TaSe2 (Fmm2, no. 42) / rev-vdW-DF2 / density of states within about 0.2 eV of the Fermi energy: 0.818 states/eV per atom / Fermi velocity averaged over the Fermi surface: 2.592 10⁵ m/s
HfZrSTeSe2 (Pm), -1.5% biaxial strain in the (100) plane / rev-vdW-DF2 / density of states within about 0.2 eV of the Fermi energy: 0.177 states/eV per atom / E(ε) − E(0): 4.492 meV per atom / average in-plane stress (tensile positive): -1.731 GPa